DFT results

compound	space group	case	method	remark	energy of formation [eV per atom]
La3PtCu	C2/m	-	PET-MAD-S 1.6 (machine-learned potential)	-	-0.6
Ru8CoRhNi6	Cm	-	r²SCAN	-	0.2
Zn5Se3Te2	R3m	-	r2SCAN+SOC	doubtful: it includes the strain energy of another functional's geometry	-0.7
K2Al2Se3S	P1	-	r²SCAN	-	-1.4
Sc2In3AlN6	P31m	-	PBEsol	-	-0.8
Sr2AgPdNi2Au6	C2	-	WC	doubtful: it includes the strain energy of another functional's geometry	-0.3
Rh4CoAl5	P4/mmm	-	PBEsol	-	-1.0
HfTa4N4	I4/m	-	vdW-DF-cx	doubtful: it includes the strain energy of another functional's geometry	-1.4
NbPd3Au5	Imm2	-	MS1	doubtful: it includes the strain energy of another functional's geometry	-0.2
Ba2HgSbBi	Cmc21	-	r²SCAN	-	-1.0
CeGaO3 (cerium gallate)	Pnma	-	HSE06	doubtful: it includes the strain energy of another functional's geometry	-2.9
LaY2Sc3O9	Cm	-	WC	doubtful: it includes the strain energy of another functional's geometry	-3.5
Li2AgAsSe2S2	Fmm2	-	PET-MAD-S 1.6 (machine-learned potential)	-	-0.6
TaNbVWTe8	Cm	-	r²SCAN	doubtful: it includes the strain energy of another functional's geometry	-0.3
SrRuIrGa2	I-4m2	-	r²SCAN	-	-0.5
double perovskite La2FeCoO6	R-3	-	MS1	doubtful: it includes the strain energy of another functional's geometry	-2.6
TaWCr2	Fm-3m	-	MACE-MPA-0 (machine-learned potential)	-	0.0
Zr2Sn2S7Se	Pm	atomically thin sheet, 1L	LDA	doubtful: it includes the strain energy of another functional's geometry	-0.9
nordenskiöldine (CaB2SnO6)	-	-	SevenNet-0 (machine-learned potential)	-	-2.5
Sr3PdCu	P21/m	-	N12	doubtful: it includes the strain energy of another functional's geometry	-0.1
Ba3Ag4In2	C2/m	-	r²SCAN	-	-0.3
Ta4C2Se3S	Pm	-	OFR2	doubtful: it includes the strain energy of another functional's geometry	-0.9
Mg2La3Ag	P4/mmm	-	r²SCAN	-	-0.2
RbNaMgO2	C2/c	-	LDA	doubtful: it includes the strain energy of another functional's geometry	-2.0
Sr3Nb2O8	R-3m	-	SevenNet-0 (machine-learned potential)	-	-2.9
Nb8Ta3AlMo4	Pm-3m	-	PET-OMat-S (machine-learned potential)	-	-0.1
InAlBP3	Pmn21	-	HSE06	-	-0.3
LiLuS2	I41/amd	-	HSE06	-	-2.0
Fr2BiF6	P-3m1	-	HSE06	doubtful: it includes the strain energy of another functional's geometry	-2.4
Al2In2AsSb3	C2	-	LDA	doubtful: it includes the strain energy of another functional's geometry	-0.2
Ca2Ti2S5O	Fmm2	-	r²SCAN	-	-2.0
SnGeC5Si	I-4	-	PBEsol	-	0.7